Relaxed structures from a DFT study of the aqueous cleavage of the Al-N bond of Al(OH)F(H2O)-NHAl(OH)2(H2O) (a cluster model of AlN) by HF with H3O⁺; 3 further explicit waters, its parts already together

They can include metastable forms and fragments. Learned potentials proposed many of the starting structures.

The reactants' complex (2 Al, 2 F, 18 H, 1 N and 9 O atoms, charge +1, singlet), relaxed in B3LYP-D4 in a continuum of water:
32
pbc="F F F"
O -0.588 -1.488 -1.138
Al 0.073 0.004 -1.766
O 0.604 -0.072 -3.445
O -0.964 1.433 -1.606
N 1.51 0.378 -0.558
Al 1.067 0.952 1.216
O -0.596 0.528 1.858
O 1.8 -0.68 1.939
F 2.064 1.899 2.228
F 0.351 1.645 -5.129
O -1.213 -1.811 2.843
O 0.327 2.558 0.388
O 0.516 -2.708 0.922
O -2.673 1.272 0.488
H -1.308 -1.939 -1.598
H 1.021 -0.874 -3.791
H -1.255 1.9 -2.401
H -0.802 -0.362 2.292
H 2.128 -0.44 -0.526
H -1.436 0.834 1.377
H 1.858 -0.76 2.905
H 1.39 -1.537 1.59
H 0.458 0.925 -4.425
H -0.638 -2.358 2.259
H -0.897 -1.977 3.745
H -0.137 3.204 0.945
H 2.078 1.116 -0.993
H -0.253 2.361 -0.408
H 0.939 -3.542 0.67
H 0.1 -2.322 0.094
H -2.204 1.306 -0.384
H -3.321 0.555 0.411

The products' complex (2 Al, 2 F, 18 H, 1 N and 9 O atoms, charge +1, singlet), relaxed in B3LYP-D4 in a continuum of water:
32
pbc="F F F"
O -1.548 1.837 1.793
Al -1.3 0.168 2.276
O -1.963 -0.864 1.019
O 0.342 -0.372 2.534
N -2.296 -0.106 3.923
Al -0.056 1.218 -1.678
O -1.599 1.964 -0.786
O 1.505 0.582 -2.579
F 0.933 2.24 -0.714
F -0.814 1.527 -3.187
O -0.374 -0.464 -0.98
O 1.109 -1.322 -4.41
O 3.457 -0.079 -0.915
O 1.577 -1.501 0.462
H -1.097 2.561 2.249
H -2.907 -0.795 0.818
H 1.648 -2.457 0.603
H 0.919 0.125 3.129
H -1.952 0.489 4.687
H -2.237 -1.074 4.261
H 2.294 0.337 -2.011
H 1.392 -0.135 -3.263
H 1.859 -1.473 -5.008
H -1.101 -0.604 -0.281
H 0.417 -0.95 -0.596
H -3.295 0.108 3.818
H -2.482 1.69 -1.078
H -1.601 1.97 0.233
H 2.904 -0.658 -0.336
H 4.143 -0.658 -1.281
H 0.944 -2.187 -4
H 1.176 -1.119 1.296

An intermediate (2 Al, 2 F, 18 H, 1 N and 9 O atoms, charge +1, singlet), relaxed in B3LYP-D4 in a continuum of water:
32
pbc="F F F"
O -0.842 2.746 0.174
Al -0.38 1.279 -0.65
O -0.365 1.241 -2.396
O -1.628 0.081 -0.065
N 1.344 0.677 -0.111
Al 1.723 -1.137 0.416
O 2.165 -1.651 -1.415
O 1.204 -0.774 2.262
F 3.344 -1.406 0.904
F 0.533 -2.389 0.419
O 0.228 -1.245 -3.139
O -1.566 -2.204 -1.263
O -1.349 -0.157 2.536
O -1.357 2.481 2.811
H -0.337 3.553 0
H -1.118 1.614 -2.876
H -1.681 -0.815 -0.556
H -1.635 -0.103 0.924
H 1.988 0.92 -0.874
H 1.461 -1.532 -2.128
H 1.732 -0.134 2.767
H 0.239 -0.562 2.441
H -1.426 0.814 2.772
H 1.626 1.28 0.671
H 0.379 -1.375 -4.088
H 0.006 -0.279 -3.005
H -0.869 -2.532 -0.657
H -1.061 -1.983 -2.078
H -1.938 -0.647 3.129
H 2.994 -1.306 -1.781
H -1.201 2.655 1.843
H -2.213 2.89 3.012

An intermediate (2 Al, 2 F, 18 H, 1 N and 9 O atoms, charge +1, singlet), relaxed in B3LYP-D4 in a continuum of water:
32
pbc="F F F"
O -1.602 2.675 -0.001
Al -1.021 1.22 -0.769
O -1.123 1.091 -2.504
O -1.988 -0.201 -0.057
N 0.746 0.854 -0.245
Al 1.419 -1.002 0.076
O 2.086 -1.174 -1.741
O 0.756 -0.985 1.925
F 2.998 -0.478 0.636
F -0.078 -1.836 -0.433
O 0.473 -0.667 -3.707
O 2.091 -2.874 0.455
O -1.677 -0.056 2.526
O -1.549 2.591 2.692
H -2.408 3.096 -0.331
H -1.962 1.263 -2.954
H -1.443 -1.021 -0.232
H -2.051 -0.167 0.949
H 1.384 1.276 -0.929
H 1.464 -0.996 -2.524
H 1.375 -0.619 2.575
H -0.154 -0.66 2.175
H -1.638 0.926 2.721
H 0.938 1.37 0.621
H -0.178 -0.024 -3.305
H -0.047 -1.451 -3.943
H 3.05 -3.005 0.387
H 1.677 -3.596 -0.045
H -2.222 -0.468 3.214
H 2.925 -0.727 -1.93
H -0.695 2.935 2.995
H -1.546 2.71 1.703

The products' complex (2 Al, 2 F, 18 H, 1 N and 9 O atoms, charge +1, singlet), relaxed in B3LYP-D4 in a continuum of water:
32
pbc="F F F"
O -1.179 0.665 2.151
Al -0.762 -1.047 2.528
O -0.673 -2.136 1.098
O -0.375 -1.619 4.155
N -2.733 -1.458 2.852
Al 0.373 0.654 -1.412
O 1.973 0.241 -2.436
O -1.189 1.026 -0.37
F 1.391 0.851 0.035
F -0.553 0.677 -2.895
O 0.697 2.608 -1.708
O 1.172 -0.569 2.191
O 0.136 -1.231 -1.122
O 2.326 1.415 -4.77
H -0.543 1.331 2.448
H -1.436 -2.7 0.915
H -0.183 -1.6 -0.206
H 0.545 -1.544 4.439
H -3.089 -0.935 3.658
H -2.916 -2.446 3.05
H -2.046 0.755 -0.731
H -1.209 0.878 0.653
H 1.312 -0.045 1.355
H 0.892 3.156 -0.929
H 0.032 3.089 -2.227
H -3.329 -1.204 2.059
H 2.1 0.689 -3.327
H 2.817 0.299 -1.961
H 2.002 2.331 -4.746
H 0.846 -1.809 -1.439
H 1.796 -1.311 2.161
H 1.805 0.99 -5.47

The reactants' complex (2 Al, 2 F, 18 H, 1 N and 9 O atoms, charge +1, singlet), relaxed in B3LYP-D4 in a continuum of water:
32
pbc="F F F"
O -1.143 1.524 0.947
Al -0.455 0.203 -0.227
O -3.016 -1.242 2.26
O 1.131 1.275 -0.478
N 0.401 -0.87 1.192
Al 2.204 -1.412 0.964
O 3.134 0.053 0.657
O 2.09 -2.356 -0.519
F 2.769 -2.299 2.303
F -2.079 0.985 3.083
O -1.272 1.159 -1.733
O 0.863 2.044 -3.096
O 0.176 -1.02 -1.611
O -2.085 -0.802 -0.096
H -0.604 2.324 1.038
H -2.566 -1.98 2.699
H -2.662 -0.406 2.691
H 1.996 0.933 -0.083
H -0.171 -1.708 1.346
H 3.548 0.522 1.395
H 0.94 -1.628 -1.327
H 0.317 -0.346 2.07
H 1.301 1.593 -1.395
H -1.885 1.872 -1.489
H -1.555 1.293 1.916
H -0.631 1.54 -2.39
H 0.948 2.965 -3.389
H 1.213 1.503 -3.822
H -0.497 -1.576 -2.035
H 2.89 -2.567 -1.02
H -2.823 -0.554 -0.674
H -2.477 -1.023 0.824
